crystal, space group, theory, mean free path of electrons at 300 K in r2SCAN [nm]
Ti3Tc3BP2, P-62m, "phonons alone in r²SCAN, at 300 K", 15.2